[r2SCAN meta-GGA] cubic GdInPt4 (space group F-43m, cubic): colour CIELAB (L*) = 81, colour CIELAB (a*) = -5, colour CIELAB (b*) = 3, colour CIELAB (C*) = 6
[r2SCAN meta-GGA] hexagonal In6Pd4Sr (space group P-6m2, hexagonal): nearest neighbours (Pd–In) = 2.73 Å, nearest neighbours (Sr–In) = 3.45 Å
[r2SCAN meta-GGA] tetragonal Ca2Ge3Pt4Y (space group P-4m2, tetragonal): electrons per atom (filled shells, Ge 4p) = 3.1, band centre from the Fermi level (filled shells, Ge 4p) = -3.66 eV
[r2SCAN+rVV10] monoclinic GaSe2Te (space group Pm, monoclinic): bulk modulus = 23 GPa
[r2SCAN meta-GGA] orthorhombic Co2IrW (space group Cmcm, orthorhombic): bulk modulus = 283 GPa
[r2SCAN+rVV10] orthorhombic Cs2LiSb2Sc (space group Ibam, orthorhombic): electrons per atom (filled shells, Cs 5p) = 6.0, band centre from the valence band top (filled shells, Cs 5p) = -9.57 eV, electrons per atom (filled shells, Sc 3d) = 1.7, band centre from the valence band top (filled shells, Sc 3d) = -1.20 eV, electrons per atom (filled shells, Sb 5s) = 1.7, band centre from the valence band top (filled shells, Sb 5s) = -8.06 eV
[r2SCAN meta-GGA] orthorhombic PtSmSn (space group Pnma, orthorhombic): bulk modulus = 114 GPa
[r2SCAN+rVV10] orthorhombic Ag3S2Se2V (space group Cmm2, orthorhombic): distance to the next valence band = 0.00 eV
[HSE06 hybrid DFT] Pr2Ge2O7 (space group P1) (remark: 4f levels left out): computed least direct gap = 5.57 eV
[r2SCAN+U shifted to the HSE06 gap] rhombohedral BaMnO24Sr7Ti7 (space group R3m, rhombohedral): onset of direct absorption at 1 per μm = 3.60 eV, computed onset above band gap = 0.38 eV, onset of direct absorption at 10 per μm = 3.96 eV, direct absorption at 589 nm = 0.00 per μm, efficiency of an ideal solar cell 0.5 μm thick by direct absorption = 0.8 %
[r2SCAN meta-GGA] SrPtF6 (space group R-3): mean Bader basin volume (Sr) = 17.8 Å³, mean Bader basin volume (Pt) = 12.2 Å³, mean Bader basin volume (F) = 15.8 Å³
[r2SCAN meta-GGA] cubic AgInLaSr (space group F-43m, cubic): states at the Fermi level = 0.82 per eV per atom
[r2SCAN+rVV10] triclinic C10H9N3O3 (space group P-1, triclinic): electron density of states mass = 4.3 m_e, effective density of conduction states at 300 K = 2.3e+20 per cm³, distance to the next conduction band = 0.00 eV, hole mass = 12 m_e, hole density of states mass = 15 m_e, effective density of valence states at 300 K = 1.5e+21 per cm³
[r2SCAN meta-GGA] orthorhombic B2BaO13S3 (space group Pnma, orthorhombic): mean Bader charge (Ba) = 1.75 e, mean Bader charge (B) = 2.46 e, mean Bader charge (S) = 4.09 e, mean Bader charge (O) = -1.46 e
[r2SCAN meta-GGA] tetragonal In3Sn (space group P4/mmm, tetragonal): mean Bader charge (In) = 0.05 e, mean Bader charge (Sn) = -0.16 e
[r2SCAN meta-GGA] Mg7In5 (space group C2/m): permittivity at 633 nm (ε1) = -36, permittivity at 633 nm (ε2) = 17